chalcopyrite silver aluminium telluride, temperature: 300, grain: 20, mass of: Ag, mass: 6.9 by Boltzmann equation in PBEsol, with Ag's mass set to 6.9 -> mean lattice thermal conductivity at 300 K by the Boltzmann equation in PBEsol, with one element's mass changed 5.01 W/(m K), lattice thermal conductivity in its best direction at 300 K by the Boltzmann equation in PBEsol, with one element's mass changed 5.27 W/(m K), lattice thermal conductivity in its worst direction at 300 K by the Boltzmann equation in PBEsol, with one element's mass changed 4.48 W/(m K), ratio of the best direction's lattice thermal conductivity to the worst's at 300 K by the Boltzmann equation in PBEsol, with one element's mass changed 1.18, mean lattice thermal conductivity with one isotope of each element at 300 K by the Boltzmann equation in PBEsol, with one element's mass changed 5.11 W/(m K), mean width of the phonons, as a share of their frequency, at 300 K by the Boltzmann equation in PBEsol, with one element's mass changed 2.05 %